DD-RSH-CAM predicts that a substitutional silver impurity at the boron site in cubic BAs [F-43m, No. 216] has an Ag–As nearest-neighbour bond length for charge +1 of 2.34 Å, an Ag off-site displacement, q = +1 of 0.09 Å, an Ag–As nearest-neighbour bond length for charge 0 of 2.32 Å, an Ag off-site displacement, q = 0 of 0.07 Å, an Ag–As nearest-neighbour bond length for charge -1 of 2.33 Å and an Ag off-site displacement, q = -1 of 0.08 Å.
RPBE on r2SCAN geometries gives a platinum interstitial in MoP [P-6m2, No. 187] (remark: not checked against measurements) a dissolution energy of Pt, referenced to bulk Pt of 5.29 eV.
HSE06 on r2SCAN geometries predicts that a Zn atom (bonded to 4 O; 3.27 Å from the defect) at interstitial H (charge -1; as a hydroxyl; nearest metals Zn at 2.3 Å, Ga at 2.4 Å, Zn at 2.9 Å, Ga at 2.9 Å and Ga at 3.1 Å) in amorphous gallium-zinc oxide (2:1 Ga:Zn) (remark: such values missed their lab check; a learned potential made the glass; metals trap two of the electrons; includes a lasting rearrangement of the glass) has a ⁶⁷Zn NQCC (C_Q) of -11.5 MHz.
r2SCAN ΔSCF on r2SCAN+rVV10 geometries predicts that an O atom (bonded to H and C, and to La of the surface; donating an H bond to O) of intact adsorbed acetylacetone (enol) on clean (0001) surface of hexagonal La2O3 (at a coverage of 0.83/nm²) (remark: its lab check passed, but had no case like this; at best metastable, as a reacted form is lower; a little less sure, as it converged slowly) has an O 1s BE (vs. E_vac of the adsorbate-free surface, one-point calibration to experiment) of 536.68 eV.
r2SCAN+rVV10 gives a supported Re_4 cluster on bare ZrN(100) (most stable configuration found, no reaction with the surface) (remark: this method missed its lab check; the program warned about an electronic state) an energy required to detach a single atom from the cluster onto the bare surface as an isolated adatom of 2.90 eV.
r2SCAN+rVV10 gives BCl3 adsorbed on a diamond (111) slab with each outermost C capped by one H (intact molecule, surface coverage 1.14 nm^-2) a shortest nonbonded Cl···H distance between adsorbate Cl and surface H of 3.01 Å and a maximum change in B–Cl bond length upon adsorption of 0.001 Å.
rev-vdW-DF2 predicts that the dissociation of adsorbed IrF6 into adsorbed IrF5 and F on B-precovered Ir(111) (21.3 B atoms per nm²) (lateral cell area: 1.03 nm²) (remark: the surface itself rearranges; the search may have missed a lower arrangement of the layer) has a length of the breaking Ir-F bond in the transition state of 2.57 Å, a magnitude of the imaginary vibrational wavenumber at the saddle point, slab kept rigid of 50 cm⁻¹, a Bader charge on the adsorbate in the transition state (net) of -2.16 e and a ZPE correction to the forward barrier of -0.01 eV.
binary-encounter-Bethe (BEB) theory on G0W0 levels//ωB97X-D3(BJ) predicts that gaseous Mo(CO)4(NH3) (name: amminetetracarbonylmolybdenum) (remark: not checked against measurements) has a total ionization cross section at an incident electron energy of 50 eV of 20.9 Å², a total ionization cross section at an incident electron energy of 70 eV of 22.5 Å², a total ionization cross section at an incident electron energy of 100 eV of 22.4 Å², a total ionization cross section at an incident electron energy of 200 eV of 18.5 Å², a total ionization cross section at an incident electron energy of 500 eV of 11.2 Å² and a total ionization cross section at an incident electron energy of 1000 eV of 6.90 Å².